Simulation summary

According to r²SCAN+rVV10, the (130) face of Si4 Ta1 Zr5 (P4/m, no. 83) has an E_vac − E_F of 4.02 eV.
According to HSE06, as a correction to r²SCAN, the (10-10) face of Mo1 O6 Sc2 (P321, no. 150) (remark: a learned potential puts a cut that couldn't be used 0.10 J/m² lower) has a HSE06-calculated ionization energy (IE) of 9.18 eV and an electron affinity (EA) from the HSE06 hybrid functional of 5.52 eV.
According to r2SCAN meta-GGA, the (10-1) face of GSO (gadolinium oxyorthosilicate) has an E_surf of 0.87 J/m^2.
According to r2SCAN meta-GGA, the (11-20) surface of Fe2Co2Al (R-3m) has an E_vac − E_F of 4.85 eV.
At the r²SCAN+U level, Ni15InSi8O32 (Cm) (remark: the magnetic order is undecided) shows a magnetization M of 0.00 μ_B/atom.
According to r2SCAN meta-GGA, Cu2 O7 Sr4 (C2/m, no. 12) has a V/N of 16.2 Å³/atom.
According to r2SCAN meta-GGA, the (100) surface of ScPd6Cu (Fm-3m) has an E_surf of 1.66 J/m^2.
At the HSE06 hybrid DFT level, B6 Cr1 La1 O18 Sr6 (R-3, no. 148) (remark: the magnetic order is undecided) shows a maximum magnetic moment on an individual atom of 2.47 Bohr magnetons, a magnetization of 0.09 T and a min(E_non-FM) − E_FM of 0.0 meV per magnetic atom.
According to r2SCAN meta-GGA, Al1 Nb1 Rh2 (Fm-3m, no. 225) has a magnetization M of 0.27 μ_B/atom.
At the r2SCAN meta-GGA level, the (0001) face of C1 Ga2 Ti6 (P-3m1, no. 164) shows an E_vac − E_F of 4.21 eV.
At the r²SCAN+U level, CrOF3 (P41) shows a heat of formation of -2.27 eV per atom.
At the r2SCAN meta-GGA level, the (10-11) surface of BiInO2 (P63/mmc) shows an E_surf of 0.76 J/m^2.
At the derived from HSE06+D3, and from the study of doping limits (r²SCAN, against HSE06's band edges) level, Cd1 Hg2 S2 Se1 (Cmc2_1, no. 36) shows a Fermi energy range ΔE_F between the two doping limits of 1.48 eV.
At the r2SCAN meta-GGA level, Hg3 La2 O6 (R-3c, no. 167) shows a magnetization M of 0.00 μ_B/atom.
According to r²SCANh, Cu18 In1 O36 Sc17 (P-3m1, no. 164) has a V/N of 12.7 Å³/atom.
At the r²SCAN+rVV10 level, the (130) face of rubidium metavanadate (RbVO3) (Pbcm, no. 57) shows an E_surf of 0.43 J/m^2.